{"compound": "β-trisilicon tetranitride", "system": "native Si interstitial (Si_i), charge +3, spin 1/2, about Cs symmetry, nucleus: Si with 3 N at 1.74 to 1.93 Å and 1 Si at 2.46 Å, part of the defect and with the most spin", "method": "r2SCAN on HSE06 geometries", "remark": "the isotropic part lacks core polarization", "A_iso(²⁹Si) [MHz]": -1383, "b(²⁹Si) (A∥ = a + 2b) [MHz]": -48.8}
{"compound": "SiH2I2 adsorbed on Si-terminated MnP-type RhSi(011) (axes b < a < c) precovered with 1.9 acac per nm²", "system": "1.58 nm² cell, acac: acetylacetonate", "method": "rev-vdW-DF2", "remark": "an adsorbed state may be short-lived; it may split as it lands", "shortest H–Rh bond length between adsorbate and surface [angstrom]": 1.89, "largest I-Si bond length inside the adsorbate [angstrom]": 2.52, "largest Si-H bond length inside the adsorbate [angstrom]": 1.55}
{"compound": "bare TiN(100) versus amorphous SiO2 with 4.1 OH per nm²", "system": "initial uptake of tricarbonyl(1,3-cyclohexadiene)ruthenium after the inhibitor acetylacetone (enol) (100 Pa; a full layer wherever it stays), precursor at 10 Pa", "method": "transition-state theory on optB88-vdW//r2SCAN+rVV10 (no better than guessing on published processes)", "remark": "r2SCAN+rVV10 missed its lab check on sticking probabilities; first steps on ideal surfaces, not a film's selectivity; one patch of a glass that a learned potential made; the limits are for a further step that takes 1 s or no time; the slab has a lower form; this approach missed its lab check on selectivity; uptake on SiO2 may be too low; uptake on TiN(100) may be too low", "lower limit of lg(r_TiN(100)/r_SiO2) at 150 °C": -37.6, "lower limit of lg(r_TiN(100)/r_SiO2) at 250 °C": -30.6, "lower limit of lg(r_TiN(100)/r_SiO2) at 350 °C": -25.9, "upper estimate of the log10 relative uptake rate, TiN (100) versus SiO2, at 150 °C": -29.1, "upper estimate of the log10 relative uptake rate, TiN (100) versus SiO2, at 250 °C": -22.1, "upper estimate of the log10 relative uptake rate, TiN (100) versus SiO2, at 350 °C": -19.0}
{"compound": "a-InGaO (In:Ga = 3:1)", "system": "O atom (bonded to 4 In; 3.71 Å from the defect) at an O vacancy (charge +2; the missing O was bonded to 4 In; nearest metals In at 2.4 Å, In at 2.5 Å, In at 2.6 Å, In at 3.1 Å and In at 3.2 Å)", "method": "DFT-r2SCAN", "remark": "such values missed their lab check; a learned potential made the glass; includes a lasting rearrangement of the glass", "¹⁷O NMR quadrupolar coupling parameter C_Q [MHz]": -3.92, "ηQ": 0.62}
{"compound": "gas-phase reaction TaFCl4 → TaCl4 + F", "method": "ωB97M-V//PBE0-D3(BJ)", "DH_298 (bond dissociation enthalpy) [kJ/mol]": 507.7, "Gibbs free energy change of the reaction at 298 K and 1 bar [kJ/mol]": 464, "Gibbs free energy change of the reaction at 500 K and 1 bar [kJ/mol]": 435, "Gibbs free energy change of the reaction at 700 K and 1 bar [kJ/mol]": 406}
{"compound": "Se-substitutional H in freestanding ML 1T-HfSe2", "method": "dielectric-dependent range-separated hybrid r2SCAN", "stable charge state at midgap Fermi level [e]": 1, "stable charge state, max. [e]": 1, "minimum stable charge state [e]": 0.00}
{"compound": "HBr adsorbed on the clean RuAl(110) surface", "system": "molecularly adsorbed at 1.00 per nm²", "method": "r2SCAN+rVV10", "remark": "at best metastable, as a reacted form is lower in r2SCAN+rVV10", "shortest bond from adsorbate Br to surface Ru [angstrom]": 2.63, "largest Δd(Br-H) on adsorption [angstrom]": 0.018}
{"compound": "the gas-phase dissociative electron attachment e⁻ + ZnBr2 → ZnBr⁻ + Br", "method": "CCSD(T)//ωB97X-D3(BJ)", "remark": "not checked against measurements", "thermodynamic energy threshold E_thr at 0 K [eV]": 1.67}
{"compound": "Mo(N(CH3)2)4 adsorbed on Mo(110) precovered with 14.3 Si per nm²", "system": "periodic surface cell of 1.75 square nanometres", "method": "optB88-vdW//rev-vdW-DF2", "remark": "the same calculation in rev-vdW-DF2 missed its lab check on clean surfaces; includes a transfer of charge that depends on the cell, and is probably overstated; an adsorbed state may be short-lived; it binds differently on the clean surface", "change in E_ads with respect to the pristine surface (positive = less strongly bound) [eV]": 2.48}
{"compound": "one Rh adatom at the A step of Ir(111), the step with a square microfacet", "method": "DFT-PBEsol", "remark": "the same calculation in r2SCAN+rVV10 missed its lab check on metal adatoms", "energy change on adsorbing a free atom at the step's foot (negative if bound) [eV]": -6.755}
{"compound": "cubic zinc(II) sulfide", "space_group": "F-43m", "system": "coherent twin interface on the (111) plane, rotational twin, under 2% in-plane biaxial compression, one boundary per 34 Å", "method": "TASK on r2SCAN geometries", "remark": "not checked against measurements", "computed band gap of the unfaulted crystal [eV]": 3.908}
{"compound": "amorphous SiO2 surface with 4.1 OH groups per nm²", "system": "band of the symmetric C-H stretch of CH3 bonded to N (2 modes per cell) at the reacting site after the step O-H* + O-Hf(C5H5)(NMe2)2* → (O)2Hf(C5H5)(NMe2)* + HNMe2 (earlier: HfCp(NMe2)3 binds at O-H and loses NMe2 as HNMe2), slab model with a cell area of 1.5 nm²", "method": "DFT-PBEsol", "remark": "such values missed their lab check in r2SCAN+rVV10; one small patch, and a learned potential made the glass; the product may have lower forms", "intensity-weighted mean harmonic frequency [cm^-1]": 2873}
{"compound": "attack of two HF molecules in water that cleaves the Si–O bond of SiF3-OSi(OH)3 (a molecular model of SiO2)", "system": "extra explicit H2O: 3, etchant: 1 mol/L, preassociated, mechanism: associative, path: alternative to lowest found", "method": "PBE0-D3(BJ)/SMD//B3LYP-D4", "remark": "this method missed its lab check", "Gibbs free energy barrier at 25 °C (largest rise from the reactants or any preceding minimum) [kJ/mol]": 36.4}
{"compound": "CCHCO/Rh(211)", "method": "optB88-vdW//rev-vdW-DF2", "remark": "the same calculation in rev-vdW-DF2 missed its lab check", "formation energy taking CH4(g), H2O(g) and H2(g) as reference states [eV]": 3.19}
{"compound": "amorphous oxide with a metal composition of In:Ga:Zn = 2:1:3", "system": "O atom (bonded to 1 In, 1 Ga and 2 Zn at 1.86 to 2.24 Å), non-defective cell, melt-quench realization 2", "method": "LAK on r2SCAN geometries", "remark": "such values missed their lab check; a learned potential made the glass", "¹⁷O NMR quadrupolar coupling parameter C_Q [MHz]": -2.31}
{"compound": "amorphous phase of InGaZnO4 (270 K/ps quench)", "system": "24 In atoms, non-defective cell, melt-quench realization 7", "method": "DFT-r2SCAN", "remark": "not checked against measurements; a learned potential made the glass", "site-to-site standard deviation of the initial-state indium 1s core-level shift [eV]": 0.26, "minimum initial-state ΔBE(In 1s) referenced to the average BE [eV]": -0.56, "highest initial-state In 1s binding energy minus the mean for the same atoms [eV]": 0.50}
{"compound": "reaction Ir(acac)(CO)2* → Ir(acac)(CO)* + CO* on Si-terminated IrSi(011) (axes b < a < c)", "system": "acac: acetylacetonate", "method": "rev-vdW-DF2", "remark": "this method puts whole depositions too far uphill", "ΔE_rxn (species adsorbed separately) [eV]": -0.99}
{"compound": "Mo/N-terminated β-Mo2N(001) with adsorbed Mo(NH3)(CO)5", "method": "optB88-vdW//rev-vdW-DF2", "remark": "the same calculation in rev-vdW-DF2 missed its lab check", "energy of formation from Mo(s), CH4(g), H2O(g), NH3(g) and H2(g) [eV]": 4.73}
{"compound": "krypton–silver neutral-atom pair in isolation", "system": "Φ = V/VC, with VC the bare-nucleus Coulomb repulsion, lowest electronic state found", "method": "scalar-relativistic r2SCAN", "remark": "not checked against measurements", "screening function at r = 1.3 Å": 0.00280, "screening function at r = 1.4 Å": 0.00200, "screening function at r = 1.5 Å": 0.00142, "screening function at r = 1.6 Å": 0.00101, "screening function at r = 1.8 Å": 0.000501, "screening function at r = 2 Å": 0.000247}
{"compound": "orthorhombic nickel monosilicide(110)", "space_group": "Pnma", "system": "outer planes as cut: Si/Ni2/Si/Si at depths of 0.0/0.5/1.0/1.4 Å, axes: 5.2 × 3.4 × 5.6 Å", "method": "optB88-vdW//rev-vdW-DF2", "remark": "not checked against measurements", "WF [eV]": 4.90, "experimental value": "NiSi (Pnma): work function 4.82 eV"}
{"compound": "a-Ga2O3:F_i", "system": "site of a twofold-coordinated fluoride anion at charge -1, F–Ga distances of 1.92 and 1.92 Å, Fermi energy at the conduction band edge, with respect to ½F2", "method": "DFT-r2SCAN", "remark": "a learned potential made the glass; not checked against measurements; one site in one model", "E^f (q = -1) [eV]": -3.60}
{"compound": "H interstitial in amorphous In-Ga-Zn-O (In:Ga:Zn = 5:1:3)", "system": "charge +1, H bonded to an O whose In neighbours lie at 2.18, 2.19, 2.27 Å, next O at 1.91 Å from the H", "method": "DFT-r2SCAN", "remark": "a learned potential made the glass; this method's wavenumbers just missed their lab check", "ν_O-H (harmonic) [cm^-1]": 3394, "R_O-H [angstrom]": 0.984, "net charge on H by Bader partitioning [e]": 0.60}
{"compound": "Ge(110) with a monolayer of H (one on each outermost Ge atom)", "system": "etch step (*Ge)(*GeH)2GeH + HF(g) + NH3(g) → (*Ge)(*GeH)2GeF + H2(g) + NH3(g) (HF replacing H, with NH3 as the proton's relay), lateral cell size: 1.36 nm²", "method": "HSE06-D3(BJ)//r2SCAN+rVV10", "remark": "its k-points omit Γ, so the gap may be too wide", "computed Eg of the thin slab before reaction, surface states included [eV]": 2.47, "position of the slab's highest filled level prior to reaction, with the vacuum level set to zero [eV]": -5.15, "E_LUMO − E_vac of the slab before reaction [eV]": -2.68, "computed electronic gap of the thin slab model at the TS geometry, counting surface states [eV]": 2.34, "computed thin-slab band gap including surface states after the reaction step and removal of any gaseous product [eV]": 2.48, "position of the slab's highest occupied electronic level after the step and loss of any gaseous product (vacuum level set to zero) [eV]": -5.36}
{"compound": "Pca2₁ ZrO2 with 6.25% Ce on the cation sites", "system": "(111) thin film under -2% biaxial strain, one quasirandom Zr30Ce2O64 supercell", "method": "DFT-PBEsol", "remark": "not checked against measurements", "computed electronic band gap (counting any defect levels) [eV]": 2.16}